Simulation summary

[DD-PBE0 on HSE06 geometries] w-AlN, Pd_Al defect, charge -2, spin 1/2, about Cs symmetry, nucleus: Al with 4 N at 1.82 to 1.91 Å, 3.11 Å from the atom with the most spin, mean of 2 alike: quadrupole coupling constant CQ(²⁷Al) = -5.52 MHz, Voronoi spin population of the atom = 0.007 electrons
[HSE06-D3(BJ)//r2SCAN+rVV10] H-covered Si(001)-2×1, strained by −1.5% in its plane, neutral S atom on Si's site, 2.29 nm² cell (remark: r2SCAN+rVV10 missed its lab check; includes a rearrangement of the surface): ΔE_seg (L9 → L1, surface layer), <0 favourable = -0.88 eV, segregation energy to the 3rd atomic layer from the 9th, under a dimer row (negative = energetically favored) = -0.65 eV
[HSE06 ΔSCF on r2SCAN+rVV10 geometries] hydroxylated monoclinic ZrO2(-111) surface (4.5 bridging OH/nm²), C atom (bonded to 2 H, O and C; one of 3 alike) of intact adsorbed (3-aminopropyl)triethoxysilane, areal coverage of 0.75 per square nanometer (remark: its lab check passed, but had no case like this; a bond of the surface opens): C 1s BE (vs. E_vac of the adsorbate-free surface, one-point calibration to experiment) = 291.72 eV
[HSE06] near-interface H interstitial at coherently strained Al0.5Ga0.5N on GaN(0001), 2.6 Å into the Al0.5Ga0.5N from interface 2, the N face, (000-1), of GaN against Al0.5Ga0.5N, bonded to 1 Ga + 1 N at charge +1, bonded to 1 Al + 2 Ga at charge -1 (remark: one site in one model): integrated spin density in charge state 0 = 1 μ_B, IAO-based partial atomic charge on H at total charge 0 = 0.04 e, largest atomic Hirshfeld spin population, on H, charge state 0 = 0.36 μ_B